the AlN(0001) surface with 3/4 ML NH₂ and 1/4 ML NH₃ atop Al, after substitution of Cl for 6.0 NH₂ per nm² (in-plane supercell area: 1.00 nm2) was studied in r2SCAN+rVV10 (remark: a rebuilt layer, which a real surface needn't reach; the polar slab has an unscreened field), where its avg. Bader partial charge prior to modification, surface Al binding 1 added Cl equals 2.50 e, its post-modification mean Bader charge of surface Al bound to 1 added Cl equals 2.49 e, its average initial length of the Al–N back bonds left unbroken by the modification, for surface Al atoms that bond to 1 added Cl equals 1.899 Å and its average length of the unbroken Al–N back bonds after surface modification, for surface Al atoms with 1 added Cl attached equals 1.880 Å.

Within r2SCAN+rVV10, the surface of amorphous InGaZnO₄, initially clean, with HF adsorbed at an areal density of 7.7 nm⁻² (in-plane supercell area: 1.16 nm2) (remark: a rebuilt layer, which a real surface needn't reach; one patch of a glass that a learned potential made) is found to have an avg. Bader partial charge prior to modification, surface Ga binding 2 added F of 1.94 e, a post-modification mean Bader charge of surface Ga bound to 2 added F of 2.04 e, an average initial length of the Ga–O back bonds left unbroken by the modification, for surface Ga atoms that bond to 2 added F of 1.866 Å and an average length of the unbroken Ga–O back bonds after surface modification, for surface Ga atoms with 2 added F attached of 1.907 Å.

Within r2SCAN+rVV10, O-substituted TiN(100) (11.2 N per nm² replaced, starting from the bare surface) (in-plane supercell area: 0.71 nm2) (remark: the slab may be too thin) is found to have an avg. Bader partial charge prior to modification, surface Ti binding 1 added O of 1.79 e, a post-modification mean Bader charge of surface Ti bound to 1 added O of 1.71 e, an average initial length of the Ti–N back bonds left unbroken by the modification, for surface Ti atoms that bond to 1 added O of 2.111 Å and an average length of the unbroken Ti–N back bonds after surface modification, for surface Ti atoms with 1 added O attached of 2.106 Å.

Within r2SCAN+rVV10, initially bare monoclinic HfO2(-111), after adsorbing 10.7 HCl per nm² (1.31 nm² cell) (remark: a rebuilt layer, which a real surface needn't reach) is found to have an avg. Bader partial charge prior to modification, surface O binding 1 added H of -1.35 e, a post-modification mean Bader charge of surface O bound to 1 added H of -1.32 e, an average initial length of the O–Hf back bonds left unbroken by the modification, for surface O atoms that bond to 1 added H of 2.130 Å and an average length of the unbroken O–Hf back bonds after surface modification, for surface O atoms with 1 added H attached of 2.155 Å.

Al(110) + 8.9 Br/nm² (adsorbed on the bare surface) (in-plane supercell area: 0.90 nm2) was studied in r2SCAN+rVV10 (remark: a rebuilt layer, which a real surface needn't reach), where its avg. Bader partial charge prior to modification, surface Al binding 1 added Br equals -0.07 e, its post-modification mean Bader charge of surface Al bound to 1 added Br equals 0.43 e, its mean interatomic distance, prior to modification, along the Al–Al back bonds that stay intact, for surface Al binding 1 added Br equals 2.788 Å and its mean Al–Al back-bond length after modification, intact back bonds of surface Al bonded to 1 added Br equals 2.781 Å.

Mo(110) + 4.8 Cl/nm² (adsorbed on the bare surface) (in-plane supercell area: 0.84 nm2) was studied in r2SCAN+rVV10, where its avg. Bader partial charge prior to modification, surface Mo binding 1 added Cl equals -0.07 e, its post-modification mean Bader charge of surface Mo bound to 1 added Cl equals 0.15 e, its mean interatomic distance, prior to modification, along the Mo–Mo back bonds that stay intact, for surface Mo binding 1 added Cl equals 2.695 Å and its mean Mo–Mo back-bond length after modification, intact back bonds of surface Mo bonded to 1 added Cl equals 2.703 Å.

Within r2SCAN+rVV10, rearranged NH₂/NH-terminated amorphous Si₃N₄ after adsorption of 5.2 HF/nm² (in-plane supercell area: 1.16 nm2) (remark: a rebuilt layer, which a real surface needn't reach; one patch of a glass that a learned potential made) is found to have an avg. Bader partial charge prior to modification, surface Si binding 1 added F of 3.21 e, a post-modification mean Bader charge of surface Si bound to 1 added F of 3.25 e, an average initial length of the Si–N back bonds left unbroken by the modification, for surface Si atoms that bond to 1 added F of 1.721 Å and an average length of the unbroken Si–N back bonds after surface modification, for surface Si atoms with 1 added F attached of 1.722 Å.

Within r2SCAN+rVV10, anatase TiO₂(101) after O-to-Cl exchange of 3.4 O atoms/nm² (2 Cl per O removed), starting from the clean surface (in-plane supercell area: 1.16 nm2) is found to have an avg. Bader partial charge prior to modification, surface Ti binding 1 added Cl of 2.32 e, a post-modification mean Bader charge of surface Ti bound to 1 added Cl of 2.30 e, an average initial length of the Ti–O back bonds left unbroken by the modification, for surface Ti atoms that bond to 1 added Cl of 1.963 Å and an average length of the unbroken Ti–O back bonds after surface modification, for surface Ti atoms with 1 added Cl attached of 1.938 Å.

Within r2SCAN+rVV10, a rearranged form of hydroxylated hexagonal La2O3(0001), with OH, after replacing 5.0 OH per nm² by Cl (1.20 nm² cell) (remark: a rebuilt layer, which a real surface needn't reach) is found to have an avg. Bader partial charge prior to modification, surface La binding 2 added Cl of 2.15 e, a post-modification mean Bader charge of surface La bound to 2 added Cl of 2.12 e, an average initial length of the La–O back bonds left unbroken by the modification, for surface La atoms that bond to 2 added Cl of 2.492 Å and an average length of the unbroken La–O back bonds after surface modification, for surface La atoms with 2 added Cl attached of 2.547 Å.

N-covered NiAl(110) at a coverage of 4.3 N atoms/nm², starting from the clean surface (in-plane supercell area: 0.92 nm2) was studied in r2SCAN+rVV10 (remark: a rebuilt layer, which a real surface needn't reach), where its avg. Bader partial charge prior to modification, surface Ni binding 1 added N equals -1.81 e, its post-modification mean Bader charge of surface Ni bound to 1 added N equals -0.72 e, its average initial length of the Ni–Al back bonds left unbroken by the modification, for surface Ni atoms that bond to 1 added N equals 2.445 Å and its average length of the unbroken Ni–Al back bonds after surface modification, for surface Ni atoms with 1 added N attached equals 2.555 Å.

Within r2SCAN+rVV10, the initially clean (100) surface of MgO after 11.4 O per nm² have each been replaced by 2 F (in-plane supercell area: 1.41 nm2) (remark: a rebuilt layer, which a real surface needn't reach; the slab may be too thin) is found to have an avg. Bader partial charge prior to modification, surface Mg binding 2 added F of 1.74 e, a post-modification mean Bader charge of surface Mg bound to 2 added F of 1.75 e, an average initial length of the Mg–O back bonds left unbroken by the modification, for surface Mg atoms that bond to 2 added F of 2.103 Å and an average length of the unbroken Mg–O back bonds after surface modification, for surface Mg atoms with 2 added F attached of 2.087 Å.

Within r2SCAN+rVV10, initially bare Ge(100), with buckled dimers (p(2×2)), after adsorbing 4.7 H per nm² (1.28 nm² cell) is found to have an avg. Bader partial charge prior to modification, surface Ge binding 1 added H of 0.07 e, a post-modification mean Bader charge of surface Ge bound to 1 added H of 0.31 e, a mean interatomic distance, prior to modification, along the Ge–Ge back bonds that stay intact, for surface Ge binding 1 added H of 2.500 Å and a mean Ge–Ge back-bond length after modification, intact back bonds of surface Ge bonded to 1 added H of 2.465 Å.

Within r2SCAN+rVV10, fluorine-exchanged hydroxylated α-Al₂O₃(0001) (15.3 bridging OH nm⁻², 15.3 nm⁻² of them replaced by F) (in-plane supercell area: 1.37 nm2) is found to have an avg. Bader partial charge prior to modification, surface Al binding 3 added F of 2.60 e, a post-modification mean Bader charge of surface Al bound to 3 added F of 2.62 e, an average initial length of the Al–O back bonds left unbroken by the modification, for surface Al atoms that bond to 3 added F of 1.909 Å and an average length of the unbroken Al–O back bonds after surface modification, for surface Al atoms with 3 added F attached of 1.905 Å.

surface-hydroxylated bixbyite In₂O₃(111) (3.4 × 10¹⁴ bridging OH/cm²) after HF uptake of 3.4 × 10¹⁴ cm⁻² (in-plane supercell area: 1.78 nm2) was studied in r2SCAN+rVV10 (remark: a rebuilt layer, which a real surface needn't reach), where its avg. Bader partial charge prior to modification, surface In binding 1 added F equals 1.93 e, its post-modification mean Bader charge of surface In bound to 1 added F equals 1.99 e, its average initial length of the In–O back bonds left unbroken by the modification, for surface In atoms that bond to 1 added F equals 2.178 Å and its average length of the unbroken In–O back bonds after surface modification, for surface In atoms with 1 added F attached equals 2.205 Å.

Within r2SCAN+rVV10, initially bare (110)-oriented InP after a surface uptake of 4.1 × 10¹⁴ HF/cm² (in-plane supercell area: 1.47 nm2) (remark: a rebuilt layer, which a real surface needn't reach) is found to have an avg. Bader partial charge prior to modification, surface P binding 1 added H of -0.83 e, a post-modification mean Bader charge of surface P bound to 1 added H of -0.08 e, an average initial length of the P–In back bonds left unbroken by the modification, for surface P atoms that bond to 1 added H of 2.524 Å and an average length of the unbroken P–In back bonds after surface modification, for surface P atoms with 1 added H attached of 2.569 Å.

Pt(111) + 11.2 Cl/nm² (adsorbed on the bare surface) (in-plane supercell area: 0.80 nm2) was studied in r2SCAN+rVV10 (remark: a rebuilt layer, which a real surface needn't reach; r2SCAN+rVV10's magnetism here may be an artefact), where its avg. Bader partial charge prior to modification, surface Pt binding 1 added Cl equals -0.05 e, its post-modification mean Bader charge of surface Pt bound to 1 added Cl equals 0.16 e, its mean interatomic distance, prior to modification, along the Pt–Pt back bonds that stay intact, for surface Pt binding 1 added Cl equals 2.783 Å and its mean Pt–Pt back-bond length after modification, intact back bonds of surface Pt bonded to 1 added Cl equals 2.774 Å.

fluorinated monoclinic ZrO₂(1̄11) (restructured, F-bearing) after a surface uptake of 6.0 HF nm⁻² (in-plane supercell area: 1.33 nm2) was studied in r2SCAN+rVV10 (remark: a rebuilt layer, which a real surface needn't reach), where its average Bader charge before modification on lifted surface Zr bonded to 2 added F equals 2.77 e, its mean Bader charge after the modification, lifted surface Zr bonded to 2 F of the added atoms equals 2.86 e, its mean length of the intact back bonds to F before the modification (lifted surface Zr bonded to 2 F of the added atoms) equals 2.144 Å and its mean length of the intact back bonds to F after the modification (lifted surface Zr bonded to 2 F of the added atoms) equals 2.153 Å.

initially bare Ir(111), after adsorbing 1.3 N per nm² (0.76 nm² cell) was studied in r2SCAN+rVV10, where its avg. Bader partial charge prior to modification, surface Ir binding 1 added N equals -0.07 e, its post-modification mean Bader charge of surface Ir bound to 1 added N equals 0.21 e, its mean interatomic distance, prior to modification, along the Ir–Ir back bonds that stay intact, for surface Ir binding 1 added N equals 2.699 Å and its mean Ir–Ir back-bond length after modification, intact back bonds of surface Ir bonded to 1 added N equals 2.744 Å.

initially bare Si(100), with buckled dimers (p(2×2)), after adsorbing 10.2 Cl per nm² (1.18 nm² cell) was studied in r2SCAN+rVV10 (remark: a rebuilt layer, which a real surface needn't reach), where its average Bader charge before modification on lifted surface Si bonded to 3 added Cl equals -0.36 e and its mean Bader charge after the modification, lifted surface Si bonded to 3 Cl of the added atoms equals 2.21 e.

initially bare Cu(100), after adsorbing 15.8 Br per nm² (1.01 nm² cell) was studied in r2SCAN+rVV10 (remark: a rebuilt layer, which a real surface needn't reach), where its average Bader charge before modification on lifted surface Cu bonded to 4 added Br equals -0.02 e and its mean Bader charge after the modification, lifted surface Cu bonded to 4 Br of the added atoms equals 0.59 e.

the hydroxylated (0001) surface of wurtzite ZnO, bearing 5.6 bridging OH per nm², after uptake of 1.8 HF per nm² (in-plane supercell area: 1.08 nm2) was studied in r2SCAN+rVV10 (remark: a rebuilt layer, which a real surface needn't reach; the polar slab has an unscreened field), where its avg. Bader partial charge prior to modification, surface Zn binding 1 added F equals 1.31 e, its post-modification mean Bader charge of surface Zn bound to 1 added F equals 1.33 e, its average initial length of the Zn–O back bonds left unbroken by the modification, for surface Zn atoms that bond to 1 added F equals 1.986 Å and its average length of the unbroken Zn–O back bonds after surface modification, for surface Zn atoms with 1 added F attached equals 1.969 Å.

the initially bare NiSi(010) surface (Pnma, shortest axis b) at an adsorbed Cl coverage of 10.6 nm⁻² (in-plane supercell area: 1.13 nm2) was studied in r2SCAN+rVV10 (remark: a rebuilt layer, which a real surface needn't reach; the starting surface has a lower form), where its average Bader charge before modification on lifted surface Si bonded to 3 added Cl equals 0.29 e and its mean Bader charge after the modification, lifted surface Si bonded to 3 Cl of the added atoms equals 2.00 e.

Within r2SCAN+rVV10, 4H-SiC(0001), with one H on each top Si atom, after replacing 3.1 H per nm² by F (in-plane supercell area: 0.98 nm2) (remark: on the hexagonally stacked one of this polytype's two terraces) is found to have an avg. Bader partial charge prior to modification, surface Si binding 1 added F of 2.87 e, a post-modification mean Bader charge of surface Si bound to 1 added F of 3.05 e, an average initial length of the Si–C back bonds left unbroken by the modification, for surface Si atoms that bond to 1 added F of 1.879 Å and an average length of the unbroken Si–C back bonds after surface modification, for surface Si atoms with 1 added F attached of 1.865 Å.

Within r2SCAN+rVV10, restructured clean β-Ga₂O₃(010) after a surface uptake of 2.9 HBr nm⁻² (in-plane supercell area: 1.37 nm2) is found to have an avg. Bader partial charge prior to modification, surface O binding 1 added H of -1.21 e, a post-modification mean Bader charge of surface O bound to 1 added H of -1.27 e, an average initial length of the O–Ga back bonds left unbroken by the modification, for surface O atoms that bond to 1 added H of 1.825 Å and an average length of the unbroken O–Ga back bonds after surface modification, for surface O atoms with 1 added H attached of 1.950 Å.